cyclo[CH2CH2CH2CH2CH] adsorbed on Mo(110) by rev-vdW-DF2 → nearest surface Mo distance from adsorbate C 2.29 Å, nearest surface Mo distance from adsorbate H 2.02 Å, largest C-C bond length inside the adsorbate 1.55 Å, C–H bond distance in the adsorbate 1.17 Å